## pristine (0001) facet of β-phase Si3N4, C atom (bonded to 3 H and N; C-N 1.49 Å) of intact adsorbed Hf(NEtMe)4, coverage 0.67 per nm²
HSE06 ΔSCF on r2SCAN+rVV10 geometries results
remark: its lab check passed, but had no case like this; the surface is metastable, as it has a lower form; partly dissociated, with a bond stretched by over 18%
C 1s binding energy (referenced to the vacuum level of the adsorbate-free surface, calibrated to one measured line): 290.43 eV

## pristine am-HfO2 surface, C atom (in C5H7O2; bonded to 3 H and C; one of 2 alike) of reacted acetylacetone (enol) (split into C5H7O2 (on Hf) and H (on O)), coverage 0.84 per nm²
HSE06 ΔSCF on r2SCAN+rVV10 geometries results
remark: its lab check passed, but had no case like this; one small patch, and a learned potential made the glass; other products may be lower
C 1s binding energy (referenced to the vacuum level of the adsorbate-free surface, calibrated to one measured line): 291.08 eV

## clean Cu2O(111) slab, C atom (in CH3AlCl; bonded to 3 H and Al) of reacted AlMe2Cl (split into CH3AlCl (on Cu and O) and CH3O (with O from the slab, with no bond to the surface)), coverage 0.81 per nm²
PBEsol ΔSCF on r2SCAN+rVV10 geometries results
remark: its lab check passed, but had no case like this; another termination may be more stable; the surface is metastable, as it has a lower form; other products may be lower
C 1s binding energy (referenced to the vacuum level of the adsorbate-free surface, calibrated to one measured line): 289.12 eV

## (101) surface of α-cristobalite SiO2 with a single-silanol density of 4.9 nm⁻², C atom (in C8H17CoN2; bonded to 3 H and C; C-C 1.50 Å) of the adsorbed product of the step O-H* + Co(iPr-amd)2 → O-Co(iPr-amd)* + HiPr-amd (iPr-amd = N,N'-diisopropylacetamidinato), coverage 0.61 per nm²
r2SCAN ΔSCF on r2SCAN+rVV10 geometries results
remark: its lab check passed, but had no case like this; the product may have lower forms
C 1s binding energy (referenced to the vacuum level of the adsorbate-free surface, calibrated to one measured line): 290.92 eV

## monoclinic ZrO2(-111) hydroxylated to 4.5 bridged OH groups/nm², C atom (bonded to H, 2 C and Hf; one of 2 alike) of intact adsorbed HfCp(NMe2)3, coverage 0.75 per nm²
r2SCAN ΔSCF on r2SCAN+rVV10 geometries results
remark: its lab check passed, but had no case like this; partly dissociated, with a bond stretched by over 18%; at best metastable, as a reacted form is lower; a bond of the surface opens
C 1s binding energy (referenced to the vacuum level of the adsorbate-free surface, calibrated to one measured line): 288.32 eV

## (2×2)-O/Ru(0001) (0.25 ML, hcp hollow), C atom (bonded to H, 2 C and Mo; one of 2 alike) of intact adsorbed Mo(C6H6)2, coverage 0.99 per nm²
PBEsol ΔSCF on r2SCAN+rVV10 geometries results
remark: its lab check passed, but had no case like this; partly dissociated, with a bond stretched by over 18%; at best metastable, as a reacted form is lower; a bond of the surface opens
BE(C 1s) relative to the Fermi edge with single-line experimental calibration: 284.01 eV

## bare C54-TiSi2(001), C atom (in C9H24N3Ti; bonded to 3 H and N; C-N 1.44 Å) of reacted Ti(NEtMe)4 (split into C9H24N3Ti (on Si and Ti) and C3H8N (on Ti)), coverage 0.64 per nm²
PBEsol ΔSCF on r2SCAN+rVV10 geometries results
remark: its lab check passed, but had no case like this; the thin slab distorts; the surface is metastable, as it has a lower form; other products may be lower
BE(C 1s) relative to the Fermi edge with single-line experimental calibration: 285.71 eV

## bare Mo(110), C atom (bonded to 3 H and N; one of 4 alike) of intact adsorbed SiH2(NMe2)2, coverage 0.89 per nm²
RPBE ΔSCF on r2SCAN+rVV10 geometries results
remark: its lab check passed, but had no case like this
BE(C 1s) relative to the Fermi edge with single-line experimental calibration: 285.81 eV